Computed values

At the HSE level, a slab cut parallel to the (001) plane of Rh3Ni4 (approximately 12 Å thick, {100} in cubic notation, with cobalt replacing the outermost rhodium) shows a work function φ of 3.93 eV.
According to HSE, neutral gallium on the aluminum site in BaGaAl in P4/nmm (24 atoms/cell) has a computed energy separation between the highest filled and lowest empty states of 0.000 eV.